Simulation summary

formula, system, functional, remark, energy relative to 0.25 perovskite SrTiO3 + 0.75 perovskite SrZrO3 [meV per formula unit]
perovskite SrTiO3:Zr (6 Zr_Ti per 8 f.u.), disorder modeled by one quasirandom supercell at zero stress, HSE06 on r2SCAN+rVV10 geometries, not checked against measurements, 57.1